Computed values

Crystal & Symmetry & Functional & Remark & Result \\
\hline
InZnLa$_4$ & No. 12 & r²SCAN & - & field gradient Vzz (Zn) -2.43 ×10²¹ V/m²; field gradient's asymmetry (Zn) 0.78; quadrupole coupling size (Zn) 7.18 MHz; highest NQR line (Zn) 1.97 MHz; field gradient Vzz (In) 4.68 ×10²¹ V/m²; field gradient's asymmetry (In) 0.17 \\
Fe$_4$CoLa$_2$Sr$_3$O$_{15}$ & No. 166 & r²SCAN+U & metallic, and in good metals electrons carry most of the heat & bulk over shear modulus 1.76; longitudinal sound speed 7.07 km/s; transverse sound speed 4.02 km/s; mean sound speed 4.47 km/s; Debye temperature 588 K; minimum lattice thermal conductivity 1.6 W/(m K) \\
MnTa$_3$P$_6$O$_{24}$ & No. 1 & r²SCAN+U shifted to the HSE06 gap & - & onset of direct absorption at 1 per μm 4.20 eV; calculated onset above band gap 1.17 eV; onset of direct absorption at 10 per μm 6.01 eV; direct absorption at 589 nm 0.00 per μm; efficiency of an ideal solar cell 0.5 μm thick by direct absorption 0.5 % \\
BaPdH2Cl8 & P-1 & r²SCAN+rVV10 & - & electrons per atom (filled shells, Cl 3p) 5.4; band centre from the valence band top (filled shells, Cl 3p) -1.93 eV \\